Calculated properties

tetragonal NbF5 [I4/m, tetragonal] by HSE06@PBE -> computed smallest direct gap 7.057 eV
orthorhombic SrGa2Se4 [Cccm, orthorhombic], -1.2% biaxial strain in the (010) plane by HSE06@PBE -> computed smallest direct gap 2.801 eV